Simulation summary

compound	system	method	remark	result
SiH2CH3 on Mo(110)	-	rev-vdW-DF2	this method missed its lab check	formation energy (gas-phase references: CH4, SiH4, H2) -1.98 eV
interstitial C near the interface of SiO2 on the polar faces of 4H-SiC	4.2 Å into the 4H-SiC from interface 1, the Si face, (0001), of 4H-SiC against SiO2, bonded to 1 C + 2 Si at charge +2, bonded to 1 C + 3 Si at charge -2, Fermi level at the VBM of 4H-SiC, against graphite	r²SCAN	one site in one model; not checked against measurements	formation energy, charge state +2 4.34 eV
CH2OH on Rh(111)	-	optB88-vdW//rev-vdW-DF2	the same calculation in rev-vdW-DF2 missed its lab check	formation energy (gas-phase references: CH4, H2O, H2) 0.87 eV
interstitial H in a non-crystalline In-Ga-Zn mixed oxide (In:Ga:Zn = 10:1:1 by moles of metal)	mean over sites, Fermi level at the conduction band minimum, against ½H2	DD-PBE0	a learned potential made the glass; not checked against measurements; some of its traps are shallow in r2SCAN, and may ionise in a larger cell	formation energy of the defect in the -1 charge state 0.66 eV
O-site F dopant in amorphous InGaZnO (In/Ga/Zn = 1/1/2)	at an O site originally bonded to Zn at 1.92 Å, Zn at 1.95 Å, In at 2.11 Å, Fermi level at the conduction band minimum, against ½F2 and ½O2	r²SCAN	a learned potential made the glass; not checked against measurements; one site in one model	formation energy of the defect in the +1 charge state -1.22 eV
SiN(C(CH3)(NCH3))(CH3) adsorbed on Cu(111)	-	r2SCAN+rVV10//rev-vdW-DF2	the same calculation in rev-vdW-DF2 missed its lab check	E_form using CH4, NH3, SiH4 and H2 gases as references 3.95 eV
O-site F dopant in amorphous InGaZnO (In/Ga/Zn = 2/3/1)	at an O site originally bonded to Ga at 1.85 Å, Ga at 2.02 Å, In at 2.09 Å, Fermi level at the conduction band minimum, against ½F2 and ½O2	r²SCAN	a learned potential made the glass; not checked against measurements; one site in one model; in a larger cell the conduction band may take its electrons	formation energy of the defect in the -1 charge state 1.00 eV
amorphous InGaZnO4 containing an O_i defect	at a site where it rests at charge 0 as a peroxide ion, with O bonded to In at 2.16 Å, In at 2.40 Å, and O bonded to Ga at 1.86 Å, In at 2.24 Å, Fermi level at the conduction band minimum, against ½O2	HSE06	a learned potential made the glass; not checked against measurements, and a related check on crystals missed; a single hole may be bound too weakly; one site in one model	formation energy of the defect in the -1 charge state 0.07 eV
Ru(C6H6) adsorbed on Ru(0001)	-	r2SCAN+rVV10//rev-vdW-DF2	the same calculation in rev-vdW-DF2 missed its lab check	ΔEf (vs. Ru(s), CH4(g), H2(g)) 6.31 eV
SiCl2SiCl3 on the Ni/Si-terminated NiSi(010) surface (b < a < c setting)	-	optB88-vdW//rev-vdW-DF2	the same calculation in rev-vdW-DF2 missed its lab check	formation energy (gas-phase references: HCl, SiH4, H2) -5.58 eV
single H2O inserted into amorphous In-Ga-Zn oxide (2:1:2 cation ratio) as an intact molecule or an OH pair	mean over sites beside voids, Fermi level at the conduction band minimum, against water vapour	HISS	a learned potential made the glass; not checked against measurements, and a related check on crystals missed; without dispersion	formation energy (charge 0, as two hydroxyls) -0.83 eV; formation energy (charge 0, as a whole molecule) -0.62 eV
Cl on O's site in amorphous In-Zn oxide (In:Zn = 1:1)	at an O site originally bonded to In at 2.08 Å, In at 2.09 Å, In at 2.26 Å, In at 2.33 Å, Fermi level at the conduction band minimum, against ½Cl2 and ½O2	DD-PBE0	a learned potential made the glass; not checked against measurements; one site in one model; includes a lasting rearrangement of the glass	formation energy of the defect in the +1 charge state 1.79 eV
AlHCp adsorbed on Al-terminated θ-CuAl2(001)	-	RPBE//rev-vdW-DF2	the same calculation in rev-vdW-DF2 missed its lab check	ΔEf (vs. Al(s), CH4(g), H2(g)) 6.15 eV
F interstitial in amorphous Ga-Zn-O (Ga:Zn = 2:1)	at a site where it rests at charge -1 as a fluoride ion, with F bonded to Ga at 1.99 Å, Zn at 2.07 Å, Zn at 2.40 Å, Fermi level at the conduction band minimum, against ½F2	HSE06	a learned potential made the glass; not checked against measurements; one site in one model	formation energy of the defect in the -1 charge state -3.57 eV
SiBr2I on the Si-terminated C49-TiSi2(021) surface (a < c < b)	-	rev-vdW-DF2	this method missed its lab check; the surface itself rearranges; a bond is so stretched that an adsorbate may be little more than its pieces; some starts fell apart, so it may be short-lived	E_form using HBr, SiH4, HI and H2 gases as references -3.51 eV
interstitial Cl in amorphous In-Ga-Zn oxide (In:Ga:Zn = 1:3:6)	at a site where it rests at charge -1 as a chloride ion, with Cl bonded to Zn at 2.37 Å, Zn at 2.38 Å, Fermi level at the conduction band minimum, against ½Cl2	DD-PBE0	a learned potential made the glass; not checked against measurements; one site in one model	formation energy of the defect in the -1 charge state -1.81 eV
NiCl on Ni(111)	-	r2SCAN+rVV10//rev-vdW-DF2	the same calculation in rev-vdW-DF2 missed its lab check	ΔEf (vs. Ni(s), HCl(g), H2(g)) -0.40 eV
nitrogen vacancy near the SiO2/GaN(1-100) interface	0.6 Å into the GaN from interface 2, at a site bonded to 3 Ga + 1 Si, Fermi level at the VBM of GaN, against N2 molecules	HISS	one site in one model; the defect moves or rebonds away from this site; not checked against measurements	formation energy, charge state +1 0.63 eV; formation energy, charge state 0 4.27 eV
interstitial H in a non-crystalline In-Ga-Zn mixed oxide (In:Ga:Zn = 4:1:1 by moles of metal)	mean over sites, Fermi level at the conduction band minimum, against ½H2	HSE06	a learned potential made the glass; not checked against measurements	formation energy of the defect in the +1 charge state -0.95 eV; E_f (q = -1, hydride only at q = -1) 1.31 eV
CHCHCH adsorbed on Si-terminated NiSi2(111)	-	r2SCAN+rVV10//rev-vdW-DF2	the same calculation in rev-vdW-DF2 missed its lab check	E_form using CH4 gas and H2 gas as references 3.60 eV
CH3CH2CH2C adsorbed on Si-terminated hexagonal MoSi2(10-11)	-	optB88-vdW//rev-vdW-DF2	the same calculation in rev-vdW-DF2 missed its lab check	E_form using CH4 gas and H2 gas as references 2.66 eV
O interstitial in amorphous In-Zn-O (In:Zn = 1:2)	at a site where it rests at charge 0 as a peroxide ion, with O bonded to Zn at 1.95 Å, Zn at 2.30 Å, In at 2.31 Å, and O bonded to Zn at 1.93 Å, Zn at 2.11 Å, Zn at 2.41 Å, Fermi level at the conduction band minimum, against ½O2	HISS	a learned potential made the glass; not checked against measurements, and a related check on crystals missed; a single hole may be bound too weakly; one site in one model	formation energy of the defect in the -1 charge state -0.30 eV
adsorbed CH2CHC on the Ni-terminated (100) surface of δ-Ni2Si (axis convention b < a < c)	-	r2SCAN+rVV10//rev-vdW-DF2	the same calculation in rev-vdW-DF2 missed its lab check	E_form using CH4 gas and H2 gas as references 3.52 eV
H(ads) on Ir(111) predosed with O to 5.8 atoms per nm²	1.03 nm² cell	r2SCAN+rVV10//rev-vdW-DF2	the same calculation in rev-vdW-DF2 missed its lab check on clean surfaces	reaction energy of formation from gaseous H2 -0.62 eV; adsorption energy relative to that on the clean surface (positive = destabilized) 0.00 eV